compound & case & functional & remark & result \\
\hline
adsorbate-free Ir (111) facet & Cl atom (bonded to 3 Ir of the surface) of reacted SiMe3Cl (split into C3H9Si (on Ir) and Cl (on Ir)), at a coverage of 0.98/nm² & RPBE ΔSCF on r2SCAN+rVV10 geometries & not checked against measurements; other products may be lower & core-level Cl 2p3/2 binding-energy shift (relative to Cl bonded to Si in gaseous SiMe3Cl, after adding the adsorbate-free surface's work function) -1.05 eV \\
β-Si3N4(0001) slab terminated by 6.0 NH2 and 6.0 NH per square nanometer of surface & Cl atom (in ClH3NSi; bonded to Si) of the adsorbed product of the step N-SiHCl2* + NH3 → N-SiHCl(NH2)* + HCl (earlier: SiHCl3 binds at N-H and loses Cl as HCl), at a coverage of 0.67/nm² & r2SCAN ΔSCF on r2SCAN+rVV10 geometries & not checked against measurements; the product may have lower forms & Cl 2p3/2 binding energy shift relative to Cl bonded to Si in gas-phase SiHCl3 -2.57 eV; Cl 2p3/2 binding-energy shift excluding final-state relaxation, relative to Cl bound to Si in gaseous SiHCl3 -1.56 eV; final-state contribution to the Cl 2p3/2 core-level shift relative to Cl bonded to Si in gas-phase SiHCl3 -1.01 eV \\
(0001) face of wurtzite-structure ZnO after hydroxylation, carrying 5.6 OH bridges per nm² & Cl atom (bonded to Zn of the surface) of reacted SiMe3Cl (split into C3H9Si (on O) and Cl (on Zn)), at a coverage of 0.92/nm² & PBEsol ΔSCF on r2SCAN+rVV10 geometries & not checked against measurements; the slab has an unscreened polarization field; other products may be lower & Cl 2p3/2 CLS w.r.t. the Si-bound Cl site of gas-phase TMSCl -3.69 eV \\
bare a-InGaZnO4 & Cl atom (in Cl2HSi; bonded to Si) of reacted SiHCl3 (split into Cl2HSi (on O and Zn) and Cl (on Ga)), at a coverage of 0.86/nm² & HSE06 ΔSCF on r2SCAN+rVV10 geometries & not checked against measurements; one small patch, and a learned potential made the glass; other products may be lower & Cl 2p3/2 binding energy shift relative to Cl bonded to Si in gas-phase SiHCl3 -0.71 eV \\
α-cristobalite SiO2(101) with 4.9 single silanols per nm² & Cl atom (in C2H5Cl3Mo; bonded to Mo; one of 2 alike) of the adsorbed product of the step O-MoCl4* + BEt3 → O-MoEtCl3* + BEt2Cl (earlier: MoCl5 binds at O-H and loses Cl as HCl), coverage 0.61 per nm² & r2SCAN ΔSCF on r2SCAN+rVV10 geometries & not checked against measurements; the product may have lower forms & Cl 2p3/2 binding energy shift relative to Cl bonded to H in gas-phase HCl -2.61 eV; Cl 2p3/2 binding-energy shift excluding final-state relaxation, relative to Cl bound to H in gaseous HCl -0.07 eV; final-state contribution to the Cl 2p3/2 core-level shift relative to Cl bonded to H in gas-phase HCl -2.54 eV \\
adsorbate-free Ru (0001) facet & Cl atom (bonded to 3 Ru of the surface) of reacted SiCl2 (split into ClSi (on Ru) and Cl (on Ru)), at a coverage of 0.99/nm² & r2SCAN ΔSCF on r2SCAN+rVV10 geometries & not checked against measurements; other products may be lower & Cl 2p3/2 core-level shift (CLS) from Cl bound to Si in gas-phase SiCl2 after conversion to the vacuum scale by adding the adsorbate-free surface's work function -2.29 eV; initial-state contribution to the Cl 2p3/2 core-level shift relative to Cl bonded to Si in gas-phase SiCl2, with the work function of the adsorbate-free surface added 0.92 eV; final-state term of ΔBE(Cl 2p3/2) vs. Cl bonded to Si in gas-phase SiCl2, after adding the work function Φ of the adsorbate-free surface -3.21 eV \\
GaN(0001), with OH on three in four of the top Ga atoms and H2O on the rest & Cl atom (in ClMoO2; bonded to Mo; accepting an H bond from O) of the adsorbed product of the step O-H* + MoO2Cl2 → O-MoO2Cl* + HCl, coverage 0.95 per nm² & r2SCAN ΔSCF on r2SCAN+rVV10 geometries & not checked against measurements; the slab has an unscreened polarization field; the surface is metastable, as it has a lower form; the product may have lower forms & Cl 2p3/2 binding energy shift relative to Cl bonded to Mo in gas-phase MoO2Cl2 -3.52 eV; Cl 2p3/2 binding-energy shift excluding final-state relaxation, relative to Cl bound to Mo in gaseous MoO2Cl2 -2.32 eV; final-state contribution to the Cl 2p3/2 core-level shift relative to Cl bonded to Mo in gas-phase MoO2Cl2 -1.20 eV \\
clean C54-TiSi2(001) slab & Cl atom (bonded to B, and to Ti of the surface; one of 3 alike) of intact adsorbed BCl3, at a coverage of 0.64/nm² & RPBE ΔSCF on r2SCAN+rVV10 geometries & not checked against measurements; the thin slab distorts; the surface is metastable, as it has a lower form & Cl 2p3/2 core-level shift (CLS) from Cl bound to B in gas-phase BCl3 after conversion to the vacuum scale by adding the adsorbate-free surface's work function -3.18 eV \\
Mo(110), with half a layer of O in threefold hollows (2×1) & Cl atom (in Cl3Hf; bonded to Hf) of the adsorbed product of the step HfCl4 → HfCl3* + Cl*, coverage 0.89 per nm² & RPBE ΔSCF on r2SCAN+rVV10 geometries & not checked against measurements; the product may have lower forms & Cl 2p3/2 core-level shift (CLS) from Cl bound to Hf in gas-phase HfCl4 after conversion to the vacuum scale by adding the adsorbate-free surface's work function -2.07 eV \\
hydroxylated (-111) surface of monoclinic HfO2 with 2.3 terminal and 2.3 bridging OH groups per nm² & Cl atom (in Cl5Si2; bonded to Si; Cl-Si 2.04 Å; one of 2 alike) of reacted Si2Cl6 (split into Cl5Si2 (on Hf and O) and Cl (on Hf)), at a coverage of 0.76/nm² & PBEsol ΔSCF on r2SCAN+rVV10 geometries & not checked against measurements; other products may be lower & Cl 2p3/2 binding energy shift relative to Cl bonded to Si in gas-phase Si2Cl6 -1.85 eV \\
adsorbate-free W (110) facet & Cl atom (in Cl3Hf; bonded to Hf) of the adsorbed product of the step HfCl4 → HfCl3* + Cl*, at a coverage of 0.88/nm² & r2SCAN ΔSCF on r2SCAN+rVV10 geometries & not checked against measurements; the product may have lower forms; a charge-transfer final state, so the main line may lie higher & Cl 2p3/2 core-level shift (CLS) from Cl bound to Hf in gas-phase HfCl4 after conversion to the vacuum scale by adding the adsorbate-free surface's work function -2.44 eV; final-state term of ΔBE(Cl 2p3/2) vs. Cl bonded to Hf in gas-phase HfCl4, after adding the work function Φ of the adsorbate-free surface -1.96 eV \\
OH-covered β-Ga2O3(010) (terminal hydroxyl density 5.8 nm⁻², bridging hydroxyl density 5.8 nm⁻²) & Cl atom (in ClMoO2; bonded to Mo) of the adsorbed product of the step O-H* + MoO2Cl2 → O-MoO2Cl* + HCl, at a coverage of 0.73/nm² & HSE06 ΔSCF on r2SCAN+rVV10 geometries & not checked against measurements; the product may have lower forms & Cl 2p3/2 binding energy shift relative to Cl bonded to Mo in gas-phase MoO2Cl2 -2.33 eV \\
bare Si(100), with buckled dimers (p(2×2)) & Cl atom (bonded to Si of the surface; one of 3 alike) of reacted NbCl5 (split into Cl2Nb (on Si) and 3 × Cl (on Si)), coverage 0.85 per nm² & r2SCAN ΔSCF on r2SCAN+rVV10 geometries & not checked against measurements; other products may be lower & Cl 2p3/2 core-level shift vs. the mean of the non-equivalent Nb-bonded Cl sites in gaseous NbCl5 -1.92 eV; initial-state part of the Cl 2p3/2 shift (relative to Cl bonded to Nb in gaseous NbCl5, the mean over its unlike such atoms) -0.55 eV; final-state (screening) part of the Cl 2p3/2 shift (relative to Cl bonded to Nb in gaseous NbCl5, the mean over its unlike such atoms) -1.37 eV \\
clean (100)-oriented TiN surface & Cl atom (bonded to Ta, and to Ti of the surface; one of 4 alike) of intact adsorbed TaCl5, at a coverage of 0.86/nm² & r2SCAN ΔSCF on r2SCAN+rVV10 geometries & not checked against measurements & Cl 2p3/2 XPS chemical shift from Cl in the 2.32 Å Cl–Ta bond of gas-phase TaCl5 (work function of the adsorbate-free surface added) -3.53 eV; initial-state part of the Cl 2p3/2 shift (relative to Cl bonded to Ta in gaseous TaCl5, 2.32 Å from its heavy neighbour, after adding the adsorbate-free surface's work function) -1.42 eV; final-state (screening) part of the Cl 2p3/2 shift (relative to Cl bonded to Ta in gaseous TaCl5, 2.32 Å from its heavy neighbour, after adding the adsorbate-free surface's work function) -2.11 eV \\
bare Al(111) & Cl atom (bonded to Zr, and to Al of the surface; one of 2 alike) of intact adsorbed ZrCl4, coverage 0.91 per nm² & r2SCAN ΔSCF on r2SCAN+rVV10 geometries & not checked against measurements & Cl 2p3/2 core-level shift (CLS) from Cl bound to Zr in gas-phase ZrCl4 after conversion to the vacuum scale by adding the adsorbate-free surface's work function -3.03 eV; initial-state contribution to the Cl 2p3/2 core-level shift relative to Cl bonded to Zr in gas-phase ZrCl4, with the work function of the adsorbate-free surface added -0.63 eV; final-state term of ΔBE(Cl 2p3/2) vs. Cl bonded to Zr in gas-phase ZrCl4, after adding the work function Φ of the adsorbate-free surface -2.40 eV \\
bare (010) surface of NiSi (space group Pnma, b < a and b < c) & Cl atom (in Cl4W; bonded to W, and to Ni of the surface; one of 2 alike) of reacted WCl6 (split into Cl4W (on Ni and Si) and 2 × Cl (on Si)), at a coverage of 0.89/nm² & r2SCAN ΔSCF on r2SCAN+rVV10 geometries & not checked against measurements; the thin slab distorts; the surface is metastable, as it has a lower form; other products may be lower & Cl 2p3/2 core-level shift (CLS) from Cl bound to W in gas-phase WCl6 after conversion to the vacuum scale by adding the adsorbate-free surface's work function -2.58 eV; initial-state contribution to the Cl 2p3/2 core-level shift relative to Cl bonded to W in gas-phase WCl6, with the work function of the adsorbate-free surface added -0.53 eV; final-state term of ΔBE(Cl 2p3/2) vs. Cl bonded to W in gas-phase WCl6, after adding the work function Φ of the adsorbate-free surface -2.05 eV \\